With HSE06 hybrid DFT, we obtain for KInBrI (R3m) (at 1.5 GPa) a calculated smallest direct gap of 3.186 eV.
Calculations on tetragonal Cl5CsPb2 (keeping the CsPb2Br5 lattice) with SCAN yield a calculated smallest direct gap of 4.244 eV.
Calculations on ordered Ge0.25Si0.75O2 (P-4m2) (at 6 GPa) with HSE06@PBE yield a calculated smallest direct gap of 6.872 eV.
With GW (G0W0 from PBEsol), we obtain for Al3AsPSb (Imm2) a calculated smallest direct gap of 1.884 eV.
Calculations on orthorhombic potassium niobate (initial space group Amm2) with HSE06@PBE yield a calculated smallest direct gap of 4.650 eV.
In the lab, CaSe (NaCl structure, Fm-3m) at ambient pressure shows a smallest direct gap of 4.9 eV (2 K, at X). Calculations on rock-salt CaSe (Fm-3m) (at 0.5 GPa) with r2SCAN+D4 yield a calculated smallest direct gap of 3.433 eV.
Calculations on Ga4Te2SeS (P3m1) with GW (G0W0 from PBEsol) yield a calculated smallest direct gap of 0.785 eV.
Measurements on unstrained ZnSe0.5Te0.5 (alloy, F-43m) find a band gap of 2.3 eV. With PBE+D3(BJ), we obtain for ordered ZnSe0.5Te0.5 (P3m1) (shear strain of +4.5% between the [1-100] and [0001] directions) a calculated smallest direct gap of 0.596 eV.
Calculations on ordered Cd0.25Mg0.75O (P-4m2) with DFT (PBEsol) yield a calculated smallest direct gap of 1.701 eV.
With GW (G0W0 from PBE), we obtain for cubic perovskite rubidium zinc fluoride (shear strain of +2.25% between the [110] and [001] directions) a calculated smallest direct gap of 8.315 eV.
With r2SCAN meta-GGA, we obtain for GeSi2 (P3m1) a calculated smallest direct gap of 0.927 eV.
With PBE+D4, we obtain for CaH6KLu (P-6m2) a calculated smallest direct gap of 2.063 eV.